crystal	case	method	remark	result
asymmetric 38.8° grain boundary (-8 -11 10)/(16 -5 -2) (Σ95) in CsCl-type NiAl	-	PBEsol	not checked against measurements	specific grain boundary energy 1.17 J/m2
Cu native-oxide surrogate, Cu<sub>2</sub>O(100) with 5.6 bridging OH per square nanometer	reaction O-H* + HfCpCl3 → O-HfCl3* + CpH (HfCpCl3 = trichloro(cyclopentadienyl)hafnium), 1.43 nm² slab cell, gas phase at 10 Pa	transition-state theory on rev-vdW-DF2//r2SCAN+rVV10	this method missed its lab check on sticking probabilities; includes a rearrangement of the surface; with estimated vibrations	lg(k/s⁻¹) for the reaction starting from the adsorbed state, 250 °C 4.8